Calculated properties

## two-layer pseudowollastonite (CaSiO3), (10-1) face
r2SCAN results
valence band maximum below the vacuum level: 7.08 eV